Simulation summary

We ran r²SCAN+rVV10//rev-vdW-DF2 on the elementary step (CH₃)₃CNH* → (CH₃)₃CN* + H* on β-Mo₂N(001) (Mo/N termination) (remark: the same calculation in rev-vdW-DF2 missed its lab check) and found that its Ea from the adsorbed reactant is 1.11 eV. We ran r²SCAN+rVV10//rev-vdW-DF2 on the reaction Rh(cod)Cp(g) + 13 HCOOH(g) → Rh(s) + 26 CO(g) + 43/2 H2(g) (cod: 1,5-cyclooctadiene) (remark: this method missed its lab check, putting depositions too far uphill) and found that its electronic energy of reaction is 34.93 eV, its ΔG_rxn (200 °C, each gas at 1 bar) is 6.91 eV, its ΔG_rxn (300 °C, each gas at 1 bar) is 2.24 eV and its ΔG_rxn (400 °C, each gas at 1 bar) is -2.46 eV. When the O-site N dopant in a-InGaZnO₄ (270 K/ps quench) (O site, original bond lengths 1.82 Å (Ga), 2.13 Å (In), 2.18 Å (In)) is calculated with DD-PBE0 (remark: a learned potential made the glass; not checked against measurements, and a related check on crystals missed; a single hole may be bound too weakly; one site in one model), the effective U parameter (correlation energy) is 0.61 eV. When an O atom (bonded to 4 In; 3.53 Å from the defect) at interstitial H (charge -1; as H on metal; nearest metals In at 1.9 Å, In at 2.0 Å, In at 2.9 Å, In at 3.0 Å and In at 3.2 Å) in In₂O₃ in the amorphous phase is calculated with LAK on r²SCAN geometries (remark: such values missed their lab check; a learned potential made the glass; usually not the lowest form at this charge; the sign means little, as η is near 1), the C_Q (e²qQ/h) of ¹⁷O is -1.48 MHz. When the reaction O-H* + Si3H8 → O-SiH(SiH3)2* + H2 on OH-terminated amorphous SiO₂ (4.1 OH nm⁻²) (1.45 nm² slab cell, gas phase at 10 Pa) is calculated with transition-state theory on rev-vdW-DF2//r²SCAN+rVV10 (remark: this method missed its lab check on sticking probabilities; one patch of a glass that a learned potential made; the slab has a lower form), the log₁₀ of the net reaction rate per surface site (s⁻¹) at 150 °C, side reactions ignored is -11.5, the log₁₀ of the net reaction rate per surface site (s⁻¹) at 250 °C, side reactions ignored is -9.6, the log₁₀ of the net reaction rate per surface site (s⁻¹) at 350 °C, side reactions ignored is -8.2 and the log₁₀ of the net reaction rate per surface site (s⁻¹) at 450 °C, side reactions ignored is -7.2. We ran a collision-limit estimate on ωB97M-V//PBE0-D3(BJ) on the gas-phase reaction Ti(NHEt)(NMe2)3 → Ti(NMe2)3 + NHEt (remark: not checked against measurements; unsure, as CCSD(T) disagrees) and found that its log₁₀ of the upper-bound high-pressure-limit rate coefficient in s⁻¹ at 200 °C is -18.0, its log₁₀ of the upper-bound high-pressure-limit rate coefficient in s⁻¹ at 300 °C is -11.5 and its log₁₀ of the upper-bound high-pressure-limit rate coefficient in s⁻¹ at 400 °C is -6.9. When polar orthorhombic (Pca21) HfO2 with Al on 3.12% of the cation sites and F on 1.56% of the anion sites (stress-free, one quasi-random Hf31AlO63F cell, single domain, axis 1 the long one and 3 along the polarization as counted from fluorite) is calculated with LDA (remark: not checked against measurements), the piezoelectric coefficient d33 is -2.3 pm/V, the piezoelectric coefficient d31 is -2.2 pm/V, the piezoelectric coefficient d32 is -1.9 pm/V, the piezoelectric coefficient d15 is -2.4 pm/V, the piezoelectric coefficient d24 is 7.2 pm/V and the thin-film piezoelectric coefficient d33,f along c, substrate-clamped is -3.69 pm/V. We ran r²SCAN on arsenic incorporated on the silicon sublattice in β-Si₃N₄ (charge state -3) (remark: such values missed their lab check; the frozen core may make Si's shifts 10 to 20% too large) and found that its Si 2p XPS binding energy shift from the pristine host (initial-state approximation, one atom 3.9 Å away from the defect center) is -2.27 eV.